Computed values

| Formula | Space group | System | Functional | Remark | Result |
|---|---|---|---|---|---|
| amorphous phase of In-Ga-Zn-O with 2:1:1 cation stoichiometry | - | In atom (with a share of the trapped electrons; neighbours O at 2.18, 2.20, 2.22 and 2.23 Å; nearest metal In at 3.09 Å; 2.04 Å from the defect) at an O vacancy (charge 0; the missing O was bonded to 3 In and 1 Zn; nearest metals In at 1.8 Å, In at 2.0 Å, Zn at 2.1 Å, In at 2.6 Å and Ga at 3.3 Å) | r2SCAN meta-GGA | such values missed their lab check, which had only other elements; a learned potential made the glass | quadrupole coupling C_Q of ¹¹⁵In 137 MHz; field-gradient asymmetry η 0.74 |
| InGaZnO4 | P2/m, monoclinic | W-Li pair (WIn–LiZn), Ga/Zn row ordering, q = +2, In site with 6 In–O bonds of 2.15–2.21 Å | r2SCAN meta-GGA | such values missed their lab check | initial-state O 1s binding-energy shift from the perfect crystal (one atom 3.1 Å from the defect's centre, the 2nd highest in value of 3 sorts there) 1.16 eV; initial-state O 1s binding-energy shift from the perfect crystal (one atom 3.1 Å from the defect's centre, the highest in value of 3 sorts there) 1.36 eV; initial-state O 1s binding-energy shift from the perfect crystal (one atom 3.8 Å from the defect's centre) 0.93 eV; initial-state O 1s binding-energy shift from the perfect crystal (one atom 3.9 Å from the defect's centre) 0.31 eV |
| amorphous Ta2O5 with 4.7 OH per nm² | - | reaction RuCp2 → Ru(C5H5)* + C5H5* (RuCp2 = bis(cyclopentadienyl)ruthenium), 1.27 nm² cell, gas at 10 Pa | transition-state theory on r2SCAN+rVV10 | this method missed its lab check on sticking probabilities; one patch of a glass that a learned potential made; the product can fall back, so it assumes a further step that takes 1 s; the saddle may be that of another motion; the slab has a lower form; with estimated vibrations | log10 of the net rate per site in s⁻¹, ignoring competing reactions (150 °C) -25.2; log10 of the net rate per site in s⁻¹, ignoring competing reactions (250 °C) -22.9; log10 of the net rate per site in s⁻¹, ignoring competing reactions (350 °C) -21.4; log10 of the net rate per site in s⁻¹, ignoring competing reactions (450 °C) -20.3 |
| third intermediate in the aqueous cleavage of the Si-N bond of Si(NH2)3-NHSiH3 (a cluster model of silicon nitride) by HF with H3PO4 | - | 3 further explicit waters, etchant at 1 mol/L, its parts already together, associative path; at this point: adduct | ωB97M-V/SMD//B3LYP-D4 | - | Si-N Wiberg bond order (bond to the leaving group) 0.69; intrinsic atomic orbital charge on the central Si 1.77 e; intrinsic atomic orbital charge on the leaving N -1.20 e |
| the aqueous conversion of [Co(HO2)2(H2O)3] (trigonal bipyramidal, quartet, ligand bound by 2 O, protonated at O ×2) to [Co(HO2)2(H2O)2] (tetrahedral, quartet, ligand bound by 2 O, protonated at O ×2) | - | balanced by liquid water; ligand, in any protonation state: peroxide | ωB97M-V/SMD//B3LYP-D4 with no outer waters | not checked against measurements | standard Gibbs energy change at 25 °C 9.3 kJ/mol |
| the gas-phase dissociative ionization e⁻ + SnCl3(SMe) → SnCl2(SMe)⁺ + Cl + 2 e⁻ | - | - | B2GP-PLYP-D3(BJ)//ωB97X-D3(BJ) | not checked against measurements | thermochemical threshold energy at 0 K 11.36 eV |
| amorphous phase of In-Ga-Zn-O with 1:1:4 cation stoichiometry | - | Ga atom (with a share of the trapped electrons; neighbours O at 1.88, 1.96 and 2.00 Å; nearest metal In at 2.77 Å; 4.32 Å from the defect) at an O vacancy holding one H (charge -1; as H on metal; the missing O was bonded to 1 In and 2 Zn; nearest metals Zn at 1.9 Å, Zn at 1.9 Å, In at 2.5 Å, Zn at 3.0 Å and Ga at 3.1 Å) | HSE06 on r2SCAN geometries | such values missed their lab check; a learned potential made the glass; metals trap two of the electrons, and in HSE06 such forms are almost never as stable as charge +1; includes a lasting rearrangement of the glass | quadrupole coupling C_Q of ⁷¹Ga -19.3 MHz; field-gradient asymmetry η 0.65 |
| two-atom system of uncharged Fe and I in free space | - | most stable electronic state found within the spin-unrestricted approach | scalar-relativistic LDA | unlike r2SCAN's | net number of unpaired spins (0.35 Å apart) 3 |
| an O vacancy near the interface of SiO2 on Si(001) (model 2) | - | 1.4 Å into the amorphous SiO2 from interface 1, total charge 0, reaction: Si-Si + H2O → Si-OH + H-Si | HISS | one path at one site in one model; the reactants have a lower arrangement; not checked against measurements | energy of the initial state relative to the neutral site alone and H2O in the gas -0.01 eV |
| reaction Cu(CH3C(O)CHC(CH2)O)(acac)* → Cu(acac)* + CH3C(O)CHC(CH2)O* on Al-terminated θ-CuAl2(001) | - | acac: acetylacetonate | r2SCAN+rVV10//rev-vdW-DF2 | this method puts whole depositions too far uphill; the surface itself rearranges; a bond is so stretched that an adsorbate may be little more than its pieces | reaction energy (each species adsorbed separately) -1.03 eV |
| gas-phase reaction HN(CH3)2 + Si(CH3)(OSiH3)3 → CH4 + Si(OSiH3)3(N(CH3)2) | - | second reactant: a molecular model of a methyl; surface modeled: a low-k organosilicate | ωB97X-D3(BJ) | - | H-N distance (reacting bond in the first reactant) 1.01 Å; H-N Mayer bond order (reacting bond in the first reactant) 0.98; Si-C distance (reacting bond in the second reactant) 1.84 Å; Si-C Mayer bond order (reacting bond in the second reactant) 1.22; Hirshfeld charge on the Si at the reaction site in the second reactant 0.57 e |
| Ge–Sn oxidation by H2O2(aq) in GeSn modeled as the GeH3-SnH3 cluster | - | one-step oxidation, [etchant] = 1 M, 3 extra explicit H2O | LC-ωPBE-D3(BJ)/SMD//B3LYP-D4 | this method missed its lab check | Gibbs energy barrier at 25 °C (largest rise from the reactants or any minimum reached first) 180.2 kJ/mol; log10 of the Eyring rate per bond in s⁻¹ (25 °C, 1 mol/L of etchant) -18.8 |
| gas-phase dissociative ionization e⁻ + InF3(thf) → InF2(thf) + F⁺ + 2 e⁻ | - | thf: tetrahydrofuran | B2GP-PLYP-D3(BJ)//ωB97X-D3(BJ) | not checked against measurements | thermochemical threshold energy at 0 K 22.08 eV |
| amorphous SiO2 of ordinary density, built by bond switching | - | reaction Si-O + H2O → Si-OH + H-O of one molecule with one Si-O bond, at one 1.61 Å bond picked as typical, with the attacked Si bonded to 4 O, and the leaving O to 2 Si at an angle of 166° to the bond | r2SCAN+rVV10 | the glass is a bond-switching model; other bonds change too; the attacked bond doesn't fully break | zero-point correction to the reaction energy (from the free gas and the empty glass) 0.13 eV |
| gaseous WO2Br2 | - | - | PBE0-D3(BJ) | - | W-Br distance (centre to ligand) 2.392 Å; W-O distance (centre to ligand) 1.686 Å; intrinsic atomic orbital charge on the central W 1.58 e; Bader charge on the central W 2.58 e |
| In at the hcp Ru Σ7 (21-30)[0001] symmetric tilt GB | - | solute on the Ru site 2.7 Å away from the interface plane, boundary area of 0.61 nm² per solute atom | r2SCAN meta-GGA | this method missed its lab check | segregation energy from a substitutional site in bulk Ru (negative if bound) -0.98 eV |